Computed values

wurtzite aluminum nitride, substitutional Na impurity at the Al site, charge +2, spin 1, about C3v symmetry, nucleus: Al with 4 N at 1.89 Å, 6.08 Å from the atom with the most spin by r2SCAN on HSE06 geometries (remark: the ground state is unsure; may be spin-contaminated) → aluminum-27 nuclear quadrupole coupling eQV_zz/h 0.71 MHz, spin density integrated over the atom's Voronoi cell 0.004 electrons
α-Al2O3 (space group R-3c), interstitial Co, charge +1, spin 1, about S6 symmetry, nucleus: Al with 6 O at 1.83 to 2.03 Å, 2.81 Å from the atom with the most spin, mean of 6 alike by PBEsol on HSE06 geometries → aluminum-27 nuclear quadrupole coupling eQV_zz/h 1.89 MHz, spin density integrated over the atom's Voronoi cell -0.002 electrons